Computed values

| Formula | Case | Method | Remark | Log10 of the net rate per site in s⁻¹, ignoring competing reactions (250 °C) | Log10 of the net rate per site in s⁻¹, ignoring competing reactions (400 °C) | Log10 of the net rate per site in s⁻¹, ignoring competing reactions (550 °C) |
|---|---|---|---|---|---|---|
| amorphous SiO₂ film surface with an areal OH density of 4.1/nm² | reaction O-[C6H12BO2]* + MoO2Cl2 → O-MoOCl2(O[C6H12BO2])* at a full inhibitor layer of pinacolborane (bound by HBpin + H* → BC6H12O2* + H2; 2.8 per nm²), less one molecule per cell,, 10 Pa gas pressure, 1.45 nm² cell | transition-state theory on rev-vdW-DF2//r²SCAN+rVV10 | not checked against measurements; one patch of a glass that a learned potential made; the product can fall back, so it assumes a further step that takes 1 s; the slab has a lower form; with estimated vibrations | -13.4 | -13.5 | -13.6 |